First-principles data

With HSE06 on r2SCAN geometries, we obtain for an O atom (bonded to 1 Ga and 2 Zn at 1.89 to 1.96 Å) in InGaZnO4 (amorphous, quench rate = 270 K/ps) (melt-quench model no. 6, without defects) (remark: such values missed their lab check; a learned potential made the glass) a quadrupole coupling C_Q of ¹⁷O of 5.52 MHz.
With PBEsol ΔSCF on r2SCAN+rVV10 geometries, we obtain for a surface C atom (bonded to 3 H, and to C of the adsorbate; 1.2 Å below the adsorbate-free surface's top heavy atom) beside reacted CF3COOH (turned into C3H4F3O2 (with CH3 from the slab, on Si)) on silylated SiO2 (α-cristobalite, (101) face) with 2.4 –OSi(CH₃)₃ and 2.4 residual OH per nm² (adsorbed at a surface density of 0.61 × 10¹⁴ per cm²) (remark: its lab check passed, but had no case like this; one of several forms of this termination; other products may be lower) a core-level C 1s binding energy (from the vacuum level of the adsorbate-free surface, calibrated to one measured line) of 289.57 eV.